DFT results

r2SCAN meta-GGA gives MgZn2As2 in P42/nmc a density of 4.76 g/cm³, an energy above competing phases of 24 meV/atom and a cohesive energy of 2.49 eV/atom.
r²SCAN+rVV10 gives 1T-platinum disulfide a density of 7.68 g/cm³, an energy above competing phases of -98 meV/atom and a cohesive energy of 4.54 eV/atom. In experiments on it, the density is 7.66 g/cm³ (298 K) and the cohesive energy is 4.25 eV per atom (heats of formation).
r2SCAN meta-GGA gives NiIrO$_{4}$ in No. 65 a density of 8.57 g/cm³, an energy above competing phases of 2 meV/atom, a cohesive energy of 4.79 eV/atom and a states at Fermi level of 0.25 per eV per atom.
r²SCAN+rVV10 gives CuHgCd$_{2}$AlTe$_{5}$ in No. 1 a density of 6.11 g/cm³ and a cohesive energy of 2.77 eV/atom.
r²SCAN+rVV10 gives ordered Hg$_{0.5}$Cd$_{0.5}$AsP in No. 5 a density of 6.20 g/cm³, an energy above competing phases of 22 meV/atom and a cohesive energy of 2.62 eV/atom.
r²SCAN+rVV10 predicts that LiGa$_{6}$Ge in No. 166 (NSP calculation) has a density of 5.12 g/cm³ and a cohesive energy of 3.10 eV/atom.
r2SCAN meta-GGA gives LuIr$_{2}$Be$_{2}$ in No. 139 a density of 13.21 g/cm³, an energy above competing phases of 168 meV/atom, a cohesive energy of 5.84 eV/atom and a states at Fermi level of 0.34 per eV per atom.
r2SCAN meta-GGA gives Hf$_{3}$Nb$_{7}$Cu$_{4}$ in No. 123 a density of 10.06 g/cm³, an energy above competing phases of 29 meV/atom, a cohesive energy of 5.76 eV/atom and a states at Fermi level of 1.06 per eV per atom.
r²SCAN+rVV10 gives In2(PCl3)(PF6)2 in R3 a density of 2.77 g/cm³, an energy above competing phases of 121 meV/atom and a cohesive energy of 3.79 eV/atom.
r2SCAN meta-GGA predicts that discandium carbide in No. 166 has a density of 3.18 g/cm³, an energy above competing phases of -80 meV/atom, a cohesive energy of 5.80 eV/atom and a states at Fermi level of 0.54 per eV per atom.
r2SCAN meta-GGA gives ScTa$_{3}$O$_{6}$ in No. 148 a density of 8.37 g/cm³, an energy above competing phases of 69 meV/atom, a cohesive energy of 7.39 eV/atom and a states at Fermi level of 0.13 per eV per atom.
r²SCAN+U predicts that copper molybdate in No. 12 has a density of 4.57 g/cm³ and an energy above competing phases of 26 meV/atom.
r2SCAN meta-GGA predicts that Sr$_{6}$CaBi$_{2}$F$_{10}$ in No. 139 has a density of 5.21 g/cm³, an energy above competing phases of 6 meV/atom, a cohesive energy of 4.93 eV/atom and a states at Fermi level of 0.07 per eV per atom.
r2SCAN meta-GGA predicts that NaZnAlS$_{3}$ in No. 31 has a density of 2.79 g/cm³, an energy above competing phases of 44 meV/atom and a cohesive energy of 3.73 eV/atom.
r2SCAN meta-GGA gives TlNi$_{2}$O$_{4}$ in No. 227 a density of 8.03 g/cm³, a cohesive energy of 4.24 eV/atom and a states at Fermi level of 0.221 per eV per atom.
r2SCAN meta-GGA predicts that ScAl$_{3}$Se$_{6}$ in No. 163 has a density of 3.01 g/cm³, an energy above competing phases of 9 meV/atom and a cohesive energy of 4.24 eV/atom.
GGA-PBEsol gives TiSiAs in No. 129 a density of 5.44 g/cm³, an energy above competing phases of -23 meV/atom and a states at Fermi level of 0.37 per eV per atom.
r2SCAN meta-GGA predicts that Ga3AlO6 in Cm has a density of 5.42 g/cm³, an energy above competing phases of 5 meV/atom and a cohesive energy of 5.30 eV/atom.
r2SCAN meta-GGA gives GaSi$_{2}$PO$_{2}$N$_{4}$ in No. 4 a density of 3.36 g/cm³, an energy above competing phases of 14 meV/atom and a cohesive energy of 5.49 eV/atom.
r²SCAN+rVV10 gives NaBaInTe$_{2}$ in No. 156 a density of 4.49 g/cm³, an energy above competing phases of 144 meV/atom and a cohesive energy of 3.33 eV/atom.
r²SCAN+rVV10 gives V$_{3}$SbO$_{10}$ in No. 7 a density of 3.75 g/cm³, an energy above competing phases of 24 meV/atom and a cohesive energy of 5.53 eV/atom.
r²SCAN+rVV10 predicts that Li$_{4}$CdP$_{2}$ in No. 9 has a density of 3.09 g/cm³, an energy above competing phases of 14 meV/atom and a cohesive energy of 2.81 eV/atom.
r²SCAN+U gives KCuAlO$_{3}$ in No. 51 a density of 3.48 g/cm³ and an energy above competing phases of 85 meV/atom.
r2SCAN meta-GGA predicts that barium manganese arsenide in No. 139 has a density of 5.64 g/cm³, an energy above competing phases of -183 meV/atom and a cohesive energy of 3.84 eV/atom.